Simulation summary

Task: estimate the DFT-r2SCAN result for the SrAgP(11-20) surface in P63/mmc (film 4.4 angstroms in thickness).
Answer: computed smallest direct gap 0.773 eV

Task: estimate the DD-r2SCANH+SOC result for a neutral S-on-Se antisite defect (SSe) (next to 3 Hg and 1 Zn) in HgZn2SSe2 in P3m1 (supercell of 24 atoms).
Answer: computed widest gap near the Fermi level 1.226 eV and computed gap between filled and empty levels 1.226 eV

Task: estimate the DFT-PBEsol result for Zn substituting for Si in Mg2SiO4 in P-3m1 (1 in 6).
Answer: computed widest gap near the Fermi level 4.356 eV and computed gap between filled and empty levels 0.157 eV
Experimentally, undoped Mg2SiO4 (forsterite, Pnma) has a band gap of 8.8 eV (298 K, approximate value).

Q: What does MACE-MPA-0 (machine-learned potential) give for a neutral La-site vacancy (VLa) in La3HfSb5 in P63/mcm (36-atom simulation cell, with respect to the elemental phases)?
A: The formation energy is 3.83 eV.